First-principles data

According to r2SCAN+SOC, LaYBi intermetallic in I4/mmm has an electronic DOS in a window of about ±0.4 eV centered on the Fermi energy of 0.919 states/eV per atom.